Calculated properties

## MnPt2Cu5 (Pbam), neutral Pt vacancy, 32-atom cell
r2SCAN meta-GGA results
average nearest-neighbor outward relaxation at the defect site: -0.038 Å
largest host-atom relaxation distance: 0.083 Å

## A15 Nb3Pt (Pm-3n), Cu substituting for Nb, 1 in 24
GGA-PBEsol results
substitutional energy: 0.66 eV